NaLiHfGeO5 (P21) by r2SCAN+rVV10 => theoretical VBM–CBM gap 4.23 eV
ScTi6Ru7 (3-1-21) surface (R-3) by r²SCAN => γ_surf 2.92 J m-2
Hf2Zr4SiBr12 (010) surface (P-1) by r2SCAN+rVV10 => ionisation energy 3.52 eV
Tl4HfS4 (P-1) by r2SCAN+rVV10 => heat of formation -0.94 eV/atom
Ni7Ge3 (C2/c) by r²SCAN => heat of formation -0.21 eV/atom
Zr7W2Ge2C8 (P6_3/mmc) by r²SCAN => heat of formation -0.69 eV/atom
PbSnNb2S4 (P3m1), (0001) surface by r²SCAN => γ_surf 0.07 J m-2
Be2AsN3 (Cmc2_1) by r²SCAN => cell volume per atom 8.6 Å3/atom